Computed values

HSE06 hybrid DFT predicts that orthorhombic intermetallic Nb5In3 (Cmmm) has a ΔHf of -0.1 eV atom⁻¹.

r2SCAN+rVV10 predicts that tetragonal calcium ruthenium nitride (Ca2RuN2) (I4/mmm) has a ΔHf of -0.8 eV atom⁻¹.

DFT (PBEsol) predicts that Cs3NbO4 (Imm2) has a ΔHf of -2.2 eV atom⁻¹.

TM gives tetragonal intermetallic MgZrRuAg (P4mm) a ΔHf of -0.2 eV atom⁻¹.